Calculated properties

With r²SCAN, we obtain for Ga7Ni5Y (Imm2) a V_zz(Y) of 3.06 ×10²¹ V/m² and an yttrium electric field gradient (EFG) asymmetry parameter of 0.75.
Calculations on PuK2CsBr6 (P2_1/c) with r2SCAN+U yield a V_zz(Cs) of 1.49 ×10²¹ V/m², a cesium electric field gradient (EFG) asymmetry parameter of 0.88, a magnitude of e²qQ/h at the Cs site of 0.124 MHz, a position of the highest-frequency peak in the cesium NQR spectrum of 0.024 MHz, a V_zz(K) of -1.24 ×10²¹ V/m² and a potassium electric field gradient (EFG) asymmetry parameter of 0.87.